Simulation summary

alpha-CoV2O6 [C2/m] was studied in r2SCAN+U shifted to the HSE06 gap, where its zero-frequency electronic refractive index equals 2.38, its high-frequency dielectric constant ε∞ equals 5.66, its refractive index n (λ = 589 nm) equals 2.52, its long-wavelength Δn equals 0.246, its birefringence at 589 nm equals 0.299 and its Abbe's number equals 12. Within r2SCAN+U shifted to the HSE06 gap, CoCaNa2O4 [I-4] is found to have a zero-frequency electronic refractive index of 2.00, a high-frequency dielectric constant ε∞ of 4.00, a refractive index n (λ = 589 nm) of 2.13, a long-wavelength Δn of 0.400, a birefringence at 589 nm of 0.503 and an Abbe's number of 8.2. In2DyTlCl6 [R3] was studied in r2SCAN+rVV10 shifted to the HSE06 gap, where its zero-frequency electronic refractive index equals 2.02, its high-frequency dielectric constant ε∞ equals 4.07, its refractive index n (λ = 589 nm) equals 2.10, its long-wavelength Δn equals 0.026, its birefringence at 589 nm equals 0.049 and its Abbe's number equals 16. Li3BrCl2 [Fdd2] was studied in r2SCAN shifted to the HSE06 gap, where its zero-frequency electronic refractive index equals 1.61, its high-frequency dielectric constant ε∞ equals 2.60, its refractive index n (λ = 589 nm) equals 1.63, its long-wavelength Δn equals 0.000, its birefringence at 589 nm equals 0.000 and its Abbe's number equals 47. Within r2SCAN shifted to the HSE06 gap, ReLaRb2N4 [I-4] is found to have a zero-frequency electronic refractive index of 2.25, a high-frequency dielectric constant ε∞ of 5.04, a refractive index n (λ = 589 nm) of 2.40, a long-wavelength Δn of 0.057, a birefringence at 589 nm of 0.075 and an Abbe's number of 9.7. C16H17BrO4 [P21] was studied in r2SCAN+rVV10 shifted to the HSE06 gap, where its zero-frequency electronic refractive index equals 1.68, its high-frequency dielectric constant ε∞ equals 2.84, its refractive index n (λ = 589 nm) equals 1.72, its long-wavelength Δn equals 0.146, its birefringence at 589 nm equals 0.149 and its Abbe's number equals 26. C15H15NSe2 [P-1] was studied in r2SCAN+rVV10 shifted to the HSE06 gap, where its zero-frequency electronic refractive index equals 1.87, its high-frequency dielectric constant ε∞ equals 3.51, its refractive index n (λ = 589 nm) equals 1.93, its long-wavelength Δn equals 0.322, its birefringence at 589 nm equals 0.364 and its Abbe's number equals 22. Within r2SCAN shifted to the HSE06 gap, K2C3O5N4 [P21/c] is found to have a zero-frequency electronic refractive index of 1.92, a high-frequency dielectric constant ε∞ of 3.67, a refractive index n (λ = 589 nm) of 2.16, a long-wavelength Δn of 0.728, a birefringence at 589 nm of 1.111 and a direct absorption onset at α = 1 μm⁻¹ of 2.66 eV. VCrCs2S4 [Fddd] was studied in r2SCAN+rVV10 shifted to the HSE06 gap, where its zero-frequency electronic refractive index equals 2.37, its high-frequency dielectric constant ε∞ equals 5.63, its refractive index n (λ = 589 nm) equals 2.67, its long-wavelength Δn equals 0.604, its birefringence at 589 nm equals 1.518 and its direct absorption onset at α = 1 μm⁻¹ equals 1.28 eV. Ba2PbB6O12 [R-3c] was studied in r2SCAN shifted to the HSE06 gap, where its zero-frequency electronic refractive index equals 1.72, its high-frequency dielectric constant ε∞ equals 2.94, its refractive index n (λ = 589 nm) equals 1.74, its long-wavelength Δn equals 0.076, its birefringence at 589 nm equals 0.080 and its Abbe's number equals 46. Lu2S3 [Pnma] was studied in r2SCAN shifted to the HSE06 gap, where its zero-frequency electronic refractive index equals 2.69, its high-frequency dielectric constant ε∞ equals 7.25, its refractive index n (λ = 589 nm) equals 2.96, its long-wavelength Δn equals 0.065, its birefringence at 589 nm equals 0.122 and its direct absorption onset at α = 1 μm⁻¹ equals 2.13 eV. Within r2SCAN+U+rVV10 shifted to the HSE06 gap, TiKBr3 [P1] is found to have a zero-frequency electronic refractive index of 1.83, a high-frequency dielectric constant ε∞ of 3.34, a refractive index n (λ = 589 nm) of 1.87, a long-wavelength Δn of 0.065, a birefringence at 589 nm of 0.081 and a direct absorption onset at α = 1 μm⁻¹ of 3.67 eV. Within r2SCAN+rVV10 shifted to the HSE06 gap, C12H8N2NaO8P [P-1] is found to have a zero-frequency electronic refractive index of 1.84, a high-frequency dielectric constant ε∞ of 3.40, a refractive index n (λ = 589 nm) of 1.94, a long-wavelength Δn of 0.603, a birefringence at 589 nm of 0.772 and a direct absorption onset at α = 1 μm⁻¹ of 3.54 eV. AlLaGe2O7 [P21/c] was studied in r2SCAN shifted to the HSE06 gap, where its zero-frequency electronic refractive index equals 1.80, its high-frequency dielectric constant ε∞ equals 3.24, its refractive index n (λ = 589 nm) equals 1.82, its long-wavelength Δn equals 0.045, its birefringence at 589 nm equals 0.047 and its Abbe's number equals 53. Within r2SCAN shifted to the HSE06 gap, CsTmP4O12·6H2O [C2/c] is found to have a zero-frequency electronic refractive index of 1.54, a high-frequency dielectric constant ε∞ of 2.36, a refractive index n (λ = 589 nm) of 1.55, a long-wavelength Δn of 0.011, a birefringence at 589 nm of 0.011 and an Abbe's number of 83. Within r2SCAN+rVV10 shifted to the HSE06 gap, In5As3Se3 [Pmm2] is found to have a zero-frequency electronic refractive index of 2.93, a high-frequency dielectric constant ε∞ of 8.60, a refractive index n (λ = 589 nm) of 3.25, a long-wavelength Δn of 0.020, a birefringence at 589 nm of 0.130 and a direct absorption onset at α = 1 μm⁻¹ of 1.27 eV. SrCu2Se2 [Fddd] was studied in r2SCAN shifted to the HSE06 gap, where its zero-frequency electronic refractive index equals 2.78, its high-frequency dielectric constant ε∞ equals 7.71, its refractive index n (λ = 589 nm) equals 3.14, its long-wavelength Δn equals 0.176, its birefringence at 589 nm equals 0.358 and its direct absorption onset at α = 1 μm⁻¹ equals 1.70 eV. Within r2SCAN+U shifted to the HSE06 gap, BiCrAsO6 [C2] is found to have a zero-frequency electronic refractive index of 2.37, a high-frequency dielectric constant ε∞ of 5.61, a refractive index n (λ = 589 nm) of 3.01, a long-wavelength Δn of 0.245, a birefringence at 589 nm of 1.092 and a direct absorption onset at α = 1 μm⁻¹ of 2.01 eV. C24H38N4NiO4P2S4 [P-1] was studied in r2SCAN+rVV10 shifted to the HSE06 gap, where its zero-frequency electronic refractive index equals 1.77, its high-frequency dielectric constant ε∞ equals 3.13, its refractive index n (λ = 589 nm) equals 1.82, its long-wavelength Δn equals 0.281, its birefringence at 589 nm equals 0.415 and its direct absorption onset at α = 1 μm⁻¹ equals 1.98 eV. Within r2SCAN shifted to the HSE06 gap, Ruddlesden–Popper Ti2Ho2O5S2 is found to have a zero-frequency electronic refractive index of 2.38, a high-frequency dielectric constant ε∞ of 5.69, a refractive index n (λ = 589 nm) of 2.51, a long-wavelength Δn of 0.050, a birefringence at 589 nm of 0.072 and a direct absorption onset at α = 1 μm⁻¹ of 2.75 eV. Within r2SCAN shifted to the HSE06 gap, Al2MgSi6O16 [P1] is found to have a zero-frequency electronic refractive index of 1.46, a high-frequency dielectric constant ε∞ of 2.14, a refractive index n (λ = 589 nm) of 1.47, a long-wavelength Δn of 0.017, a birefringence at 589 nm of 0.018 and an Abbe's number of 81. K2NiN4O12 [Cc] was studied in r2SCAN+U shifted to the HSE06 gap, where its zero-frequency electronic refractive index equals 1.59, its high-frequency dielectric constant ε∞ equals 2.54, its refractive index n (λ = 589 nm) equals 1.61, its long-wavelength Δn equals 0.049, its birefringence at 589 nm equals 0.051 and its Abbe's number equals 38. Within r2SCAN+rVV10 shifted to the HSE06 gap, NaCaBrCl2 [P21/m] is found to have a zero-frequency electronic refractive index of 1.66, a high-frequency dielectric constant ε∞ of 2.74, a refractive index n (λ = 589 nm) of 1.68, a long-wavelength Δn of 0.002, a birefringence at 589 nm of 0.003 and an Abbe's number of 39. Within r2SCAN+rVV10 shifted to the HSE06 gap, C24H32N10O10Zn [P-1] is found to have a zero-frequency electronic refractive index of 1.75, a high-frequency dielectric constant ε∞ of 3.07, a refractive index n (λ = 589 nm) of 1.80, a long-wavelength Δn of 0.432, a birefringence at 589 nm of 0.507 and an Abbe's number of 18. Mo3Zn2O8 [P63mc] was studied in r2SCAN+U shifted to the HSE06 gap, where its zero-frequency electronic refractive index equals 2.61, its high-frequency dielectric constant ε∞ equals 6.81, its refractive index n (λ = 589 nm) equals 2.80, its long-wavelength Δn equals 0.506, its birefringence at 589 nm equals 0.660 and its Abbe's number equals 9.2. LiClO2 [P42/ncm] was studied in r2SCAN+rVV10 shifted to the HSE06 gap, where its zero-frequency electronic refractive index equals 1.66, its high-frequency dielectric constant ε∞ equals 2.77, its refractive index n (λ = 589 nm) equals 1.68, its long-wavelength Δn equals 0.069, its birefringence at 589 nm equals 0.074 and its Abbe's number equals 46. Rb4OBrCl [Cmcm] was studied in r2SCAN+rVV10 shifted to the HSE06 gap, where its zero-frequency electronic refractive index equals 1.60, its high-frequency dielectric constant ε∞ equals 2.56, its refractive index n (λ = 589 nm) equals 1.63, its long-wavelength Δn equals 0.035, its birefringence at 589 nm equals 0.093 and its direct absorption onset at α = 1 μm⁻¹ equals 2.36 eV. C10H12N8O4 [C2/c] was studied in r2SCAN+rVV10 shifted to the HSE06 gap, where its zero-frequency electronic refractive index equals 1.81, its high-frequency dielectric constant ε∞ equals 3.28, its refractive index n (λ = 589 nm) equals 1.90, its long-wavelength Δn equals 0.309, its birefringence at 589 nm equals 0.356 and its Abbe's number equals 8.9. AuAgSr2O4 [C2/m] was studied in r2SCAN shifted to the HSE06 gap, where its zero-frequency electronic refractive index equals 2.30, its high-frequency dielectric constant ε∞ equals 5.28, its refractive index n (λ = 589 nm) equals 2.48, its long-wavelength Δn equals 0.497, its birefringence at 589 nm equals 0.723 and its Abbe's number equals 7.0. beta-SmB3H12 was studied in r2SCAN shifted to the HSE06 gap (remark: 4f levels left out), where its zero-frequency electronic refractive index equals 1.61, its high-frequency dielectric constant ε∞ equals 2.60, its refractive index n (λ = 589 nm) equals 1.64, its Abbe's number equals 34, its direct absorption onset at α = 1 μm⁻¹ equals 5.82 eV and its computed E_onset − Eg equals 0.00 eV. C16H18S2 [P-1] was studied in r2SCAN+rVV10 shifted to the HSE06 gap, where its zero-frequency electronic refractive index equals 1.82, its high-frequency dielectric constant ε∞ equals 3.32, its refractive index n (λ = 589 nm) equals 1.87, its long-wavelength Δn equals 0.338, its birefringence at 589 nm equals 0.387 and its Abbe's number equals 23. VTaCu6Se8 [P-4m2] was studied in r2SCAN shifted to the HSE06 gap, where its zero-frequency electronic refractive index equals 2.72, its high-frequency dielectric constant ε∞ equals 7.42, its refractive index n (λ = 589 nm) equals 3.16, its long-wavelength Δn equals 0.001, its birefringence at 589 nm equals 0.001 and its direct absorption onset at α = 1 μm⁻¹ equals 2.29 eV.